First-principles data

A neutral native palladium interstitial in Sc-Pd-Zn compound Sc3Pd2Zn3 in P-62m, No. 189 (simulation box of 24 atoms) was studied in HSE06, where its average DOS within approximately ±0.4 eV of the Fermi level equals 0.526 states/eV per atom.

Within HSE06, a film, in (001) orientation, of La-Y-Au compound La3Y2Au3 (ca. 11 Å thick, in the ordered crystal's own setting, outermost Y sites occupied by Gd) is found to have a WF of 2.80 eV.

strontium rhodium nitride (Sr3RhN3) in P63/m, No. 176 was studied in PBEsol, where its average DOS within approximately ±0.4 eV of the Fermi level equals 0.615 states/eV per atom.

Within r²SCAN, the Pd-Au-Cu-Sn compound Pd6AuCu2Sn3 in Pmmm, No. 47 is found to have an average DOS within approximately ±0.4 eV of the Fermi level of 0.426 states/eV per atom.

Within HISS, yttrium nickel zinc oxide (Y2NiZnO6) in R-3, No. 148 is found to have an average electron effective mass of 1.47 m_e.

HfZr4In in P2/m was studied in PBEsol, where its bulk modulus B equals 104 GPa.

A neutral hafnium vacancy in hafnium zirconium nickel silicide (Hf2ZrNi4Si4) in C2/m, No. 12 (33-atom supercell, referenced to the pure elements) was studied in PBEsol, where its formation enthalpy equals 4.29 eV.

tin cadmium mercury sulfide (SnCdHg2S4) in I-4, No. 82 was studied in HSE06, where its E_f equals -0.29 eV/atom.

Within PBEsol, scandium gold tin sulfide (ScAuSnS4) in Imma, No. 74 is found to have an elastic Debye temperature θ_D of 249.9 K.

Within HSE06, magnesium lanthanum rhodium silicide (MgLaRhSi2) in I-4m2, No. 119 is found to have a calculated band gap E_g of 0.00 eV.

Within PET-OMAD-S+D3(BJ) (machine-learned potential), In3Al2AsSb4 in C2, No. 5 is found to have a bulk modulus B of 52 GPa.

Within rev-vdW-DF2, a two-dimensional (2D) nanosheet of hafnium zirconium tantalum sulfide (HfZrTaS6) in Cm, No. 8 (layer count 1) is found to have an E_f of -1.43 eV/atom.

A (11-20) slab of Co-Ni compound CoNi in P-6m2, No. 187 (3.7 Å thick layer) was studied in BEEF-vdW, where its WF equals 4.71 eV.

A two-dimensional (2D) nanosheet of CdI2-type vanadium(II) bromide (layer count 1) was studied in r2SCAN+D3(BJ)+SOC (remark: not the ground state), where its ionization energy equals 5.27 eV.

Within PBEsol+DMFT, iron aluminum germanide (Fe3Al2Ge) in P63/mmc, No. 194 is found to have a largest long-lived d-shell local moment in the paramagnetic state of 1.218 μB and a largest instantaneous d-shell moment m_inst of 2.025 μB.

Within PBEsol, yttrium substituting for zirconium in ZrGe2O6 in C2/c, No. 15 (1 out of 4) is found to have a net spin magnetic moment per cell of 1 μB and a max. atomic spin moment m_s of 0.175 μB.

Tin substituting for vanadium in vanadium aluminum selenide (V4AlSe8) in F-43m, No. 216 (1 out of 8) was studied in PBEsol (remark: doubtful: the cells may be in different spin or electronic states, so their differences needn't come from the stated change), where its average DOS within approximately ±0.4 eV of the Fermi level equals 0.494 states/eV per atom, its spin polarization near the Fermi level equals 18.09 % and its net spin magnetic moment per cell equals 6.232 μB.

Within HSE06, a neutral tantalum vacancy (14-fold site) in Ti-Ta compound TiTa in P4/mmm, No. 123 (32-site supercell, μ_Ti at the Ti-rich limit) (remark: doubtful: it includes the strain energy of another functional's geometry) is found to have a formation enthalpy of 1.67 eV.

Indium substituting for silicon (4-fold site) in lanthanum gold copper silicide (La2AuCu4Si3) in C222, No. 21 (1 out of 9) was studied in PBEsol, where its average DOS within approximately ±0.4 eV of the Fermi level equals 0.463 states/eV per atom.

Within MACE-MPA-0 (machine-learned potential), Ba2Sr2Se3Te in Pmmm, No. 47 is found to have a bulk modulus B of 39 GPa.

A neutral sulfur vacancy (site 3 of 3) in Ge8S3Se4Te in Pm, No. 6 (32-atom supercell, referenced to the pure elements) was studied in HSE06 (remark: doubtful: it includes the strain energy of another functional's geometry), where its formation enthalpy equals 2.26 eV.

A sheet of ZrTiSe4 was studied in HSE06, where its ionization energy equals 5.80 eV.

Within r2SCAN+D3(BJ), a two-dimensional (2D) nanosheet of vanadium chromium sulfide (V2CrS6) in C2/m, No. 12 (layer count 1) is found to have an E_f of -0.92 eV/atom.

Within r2SCAN+rVV10, iron substituting for manganese in stannite CuMn2InSe4 (1 out of 8) is found to have a net spin magnetic moment per cell of 1 μB and a max. atomic spin moment m_s of 4.328 μB.